Computed values

## VFeZn in I4mm
r²SCAN results
colour CIELAB (L*): 79
colour CIELAB (a*): 0.00
colour CIELAB (b*): 2
colour CIELAB (C*): 2

## Ag₃S₂Br₂ in C2/m
r²SCAN results
colour CIELAB (L*): 40
colour CIELAB (a*): 5
colour CIELAB (b*): -12
colour CIELAB (C*): 13